Simulation summary

formula & space group & method & energy of formation [eV/atom] \\
\hline
KO$_{4}$TiY & No. 57 & r2SCAN meta-GGA & -3.28 \\
F$_{3}$FeH$_{9}$N$_{3}$ & No. 14 & r2SCAN+U+rVV10 & -1.01 \\
Ca$_{2}$MgO$_{6}$Tc & No. 14 & r2SCAN meta-GGA & -2.60 \\
LiCr2S4 & Fd-3m & r2SCAN meta-GGA & -1.06 \\
TiRhAuZn & P4mm & r2SCAN meta-GGA & -0.54 \\
MgNb$_{2}$Ru$_{3}$ & No. 123 & r2SCAN meta-GGA & -0.36 \\
C$_{14}$H$_{17}$N$_{5}$O & No. 2 & r2SCAN+rVV10 & -0.01 \\
AuO$_{6}$Sc$_{3}$ & No. 2 & r2SCAN meta-GGA & -2.92 \\
TbPt2Sn & P6_3/mmc & r2SCAN meta-GGA & -1.09 \\
cubic BiKO$_{3}$ & No. 201 & r2SCAN meta-GGA & -1.28 \\
Ga$_{7}$Pt$_{3}$ & No. 229 & r2SCAN meta-GGA & -0.56 \\
HgMgO$_{8}$Se$_{2}$ & No. 12 & r2SCAN meta-GGA & -1.09 \\
Sc$_{5}$Zn$_{4}$Zr & No. 123 & r2SCAN meta-GGA & -0.32 \\
MnRh$_{4}$Ru & No. 123 & r2SCAN meta-GGA & -0.12 \\
C6H6ClN3 & P21/c & r2SCAN+rVV10 & -0.12 \\
CuLa$_{2}$O$_{6}$Pt & No. 12 & r2SCAN+U & -2.34 \\
Na$_{4}$O$_{12}$Zr$_{5}$ & No. 164 & r2SCAN meta-GGA & -3.12 \\
IrY$_{2}$ & No. 62 & r2SCAN meta-GGA & -0.74 \\
CrFe & No. 129 & r2SCAN meta-GGA & 0.21 \\
As$_{2}$NiPdSr & No. 119 & r2SCAN meta-GGA & -0.74 \\
RhSi$_{3}$Y$_{3}$ & No. 12 & r2SCAN meta-GGA & -1.00 \\
C$_{18}$H$_{16}$N$_{4}$O & No. 15 & r2SCAN+rVV10 & -0.06 \\
Pd$_{4}$PtZr & No. 65 & r2SCAN meta-GGA & -0.67 \\
F$_{9}$K$_{3}$PdZn$_{2}$ & No. 164 & r2SCAN meta-GGA & -2.58 \\